Sc2Y2SrSi2S (P4/nmm, no. 129) (compare: mixture) was studied in LDA against the same mixture relaxed again, where its formation energy with respect to competing phases (LDA) equals 20 meV per atom.
Within LDA against the same mixture, MgPt3 (Pm-3m) (compare: mixture) is found to have a formation energy with respect to competing phases (LDA) of -46 meV per atom.
Within LDA against the same mixture relaxed again, V4FeMn15N20 (P4/m, no. 83) (compare: mixture) is found to have a formation energy with respect to competing phases (LDA) of 63 meV per atom.
Nb4WO13 (P1) (compare: mixture) was studied in LDA against the same mixture relaxed again, where its formation energy with respect to competing phases (LDA) equals 1 meV per atom.
TiNb10VB24 (P-6m2) (compare: mixture) was studied in LDA against the same mixture relaxed again, where its formation energy with respect to competing phases (LDA) equals -14 meV per atom.
CsNb2O4 (Pmm2) (compare: mixture) was studied in LDA against the same mixture relaxed again, where its formation energy with respect to competing phases (LDA) equals -42 meV per atom.
La5Si4 (P6/mmm, no. 191) (compare: mixture) was studied in LDA against the same mixture relaxed again, where its formation energy with respect to competing phases (LDA) equals -28 meV per atom.
LuPt2In (P63/mmc) (compare: mixture) was studied in LDA against the same mixture relaxed again, where its formation energy with respect to competing phases (LDA) equals -12 meV per atom.
Within LDA against the same mixture relaxed again, Ta3Ti5N8 (Im-3m, no. 229) (compare: mixture) is found to have a formation energy with respect to competing phases (LDA) of 73 meV per atom.
Within LDA against the same mixture relaxed again, Hf15Sr16TeO48 (P1, no. 1) (compare: mixture) is found to have a formation energy with respect to competing phases (LDA) of 12 meV per atom.
FeDySi (P4/nmm, no. 129) (compare: mixture) was studied in LDA against the same mixture, where its formation energy with respect to competing phases (LDA) equals -104 meV per atom.
Within LDA against the same mixture relaxed again, Sc4V6C9 (Cm) (compare: mixture) is found to have a formation energy with respect to competing phases (LDA) of 83 meV per atom.
Within LDA against the same mixture relaxed again, Rh5NaP3 (P4/nmm, no. 129) (compare: mixture) is found to have a formation energy with respect to competing phases (LDA) of 32 meV per atom.
Sn16OTe15 (Im-3m, no. 229) (compare: mixture) was studied in LDA against the same mixture relaxed again, where its formation energy with respect to competing phases (LDA) equals 77 meV per atom.
Within LDA against the same mixture relaxed again, ZrCaSb2 (R-3m, no. 166) (compare: mixture) is found to have a formation energy with respect to competing phases (LDA) of 21 meV per atom.
GeSi8C9 (P3m1, no. 156) (compare: mixture) was studied in LDA against the same mixture relaxed again, where its formation energy with respect to competing phases (LDA) equals 48 meV per atom.
Within LDA against the same mixture relaxed again, MnIrSi2 (Fm-3m) (compare: mixture) is found to have a formation energy with respect to competing phases (LDA) of 9 meV per atom.
Within LDA against the same mixture relaxed again, IrMgBa (P4/nmm, no. 129) (compare: mixture) is found to have a formation energy with respect to competing phases (LDA) of 31 meV per atom.
Ti5NaO4 (P-3m1, no. 164) (compare: mixture) was studied in LDA against the same mixture relaxed again, where its formation energy with respect to competing phases (LDA) equals 69 meV per atom.
Within LDA against the same mixture relaxed again, Au2Ta (I4/mmm, no. 139) (compare: mixture) is found to have a formation energy with respect to competing phases (LDA) of -12 meV per atom.
Zr5N6 (P-3m1) (compare: mixture) was studied in LDA against the same mixture relaxed again, where its formation energy with respect to competing phases (LDA) equals 63 meV per atom.
Within LDA against the same mixture relaxed again, Ni9Pa2P (Immm, no. 71) (compare: mixture) is found to have a formation energy with respect to competing phases (LDA) of -12 meV per atom.
Within LDA against the same mixture relaxed again, Zr9N11 (P2/m, no. 10) (compare: mixture) is found to have a formation energy with respect to competing phases (LDA) of 102 meV per atom.
Within LDA against the same mixture relaxed again, AuCu5La2Ba2 (P-3m1, no. 164) (compare: mixture) is found to have a formation energy with respect to competing phases (LDA) of 28 meV per atom.
Zr6La7SrN14 (R-3, no. 148) (compare: mixture) was studied in LDA against the same mixture relaxed again, where its formation energy with respect to competing phases (LDA) equals 25 meV per atom.
Within LDA against the same mixture relaxed again, Ni8Fe7Ge8 (F-43m, no. 216) (compare: mixture) is found to have a formation energy with respect to competing phases (LDA) of 264 meV per atom.
Al3Ti5N3 (P3m1, no. 156) (compare: mixture) was studied in LDA against the same mixture relaxed again, where its formation energy with respect to competing phases (LDA) equals 53 meV per atom.
Within LDA against the same mixture relaxed again, Y3Si2 (R-3) (compare: mixture) is found to have a formation energy with respect to competing phases (LDA) of 67 meV per atom.
Within LDA against the same mixture relaxed again, Co2HfGe (Fm-3m) (compare: mixture) is found to have a formation energy with respect to competing phases (LDA) of 78 meV per atom.
AlGa2Se3 (P-31m, no. 162) (compare: mixture) was studied in LDA against the same mixture relaxed again, where its formation energy with respect to competing phases (LDA) equals 49 meV per atom.
Sn3V4Ta3C5 (R3m, no. 160) (compare: mixture) was studied in LDA against the same mixture relaxed again, where its formation energy with respect to competing phases (LDA) equals 66 meV per atom.
FeHfSb (F-43m, no. 216) (compare: mixture) was studied in LDA against the same mixture relaxed again, where its formation energy with respect to competing phases (LDA) equals -14 meV per atom.